| Crystal | Case | Functional | Remark | FM slab spin moment difference, coated minus uncoated [μB per molecule] |
|---|---|---|---|---|
| clean nickel (111) surface | ordered monolayer of the phosphonic acid C8H19O3P (R-PO(OH)2 → RPO3* + H2, R = octyl), grafting density 3.85 molecules/nm², 1 per simulation cell | rev-vdW-DF2 | not checked against measurements; uncertain by about 0.2 μB | 0.6 |
| clean cobalt (0001) surface | ordered monolayer of the alcohol C10H5F17O (R-OH → RO* + ½ H2, R = 1H,1H,2H,2H-perfluorodecyl), grafting density 2.72 molecules/nm², 1 per simulation cell | r²SCAN+rVV10 on rev-vdW-DF2 geometries | not checked against measurements; uncertain by about 0.2 μB | 0.7 |